HSE gives CsTaAs2 [C2/c, no. 15] a calculated smallest direct band-gap energy Eg,dir of 0.25 eV.
HSE gives Bi13O20 [P23, no. 195] a calculated smallest direct band-gap energy Eg,dir of 1.81 eV, a volumetric mass density of 9.10 g/cm^3 and an energy above the lowest-energy combination of other phases of 33 meV atom⁻¹.
HSE gives MgGa2SiN4 [I-42m, no. 121] a calculated smallest direct band-gap energy Eg,dir of 4.41 eV.
HSE gives Ba3W2O9 [R-3c, no. 167] a calculated smallest direct band-gap energy Eg,dir of 5.07 eV and a calculated band gap including spin-orbit coupling of 4.97 eV.
HSE gives KGaAl2Te4 [C2/c, no. 15] a calculated smallest direct band-gap energy Eg,dir of 2.36 eV and a calculated band gap including spin-orbit coupling of 2.21 eV.
HSE gives LaTa5O14 [Pmma, no. 51] a calculated smallest direct band-gap energy Eg,dir of 4.35 eV and a calculated band gap including spin-orbit coupling of 4.29 eV.
HSE gives NaNbN2 [R-3m, no. 166] a calculated smallest direct band-gap energy Eg,dir of 2.22 eV and a calculated band gap including spin-orbit coupling of 1.88 eV.
HSE predicts that Ba2Sb7I [P213, no. 198] has a calculated smallest direct band-gap energy Eg,dir of 1.61 eV.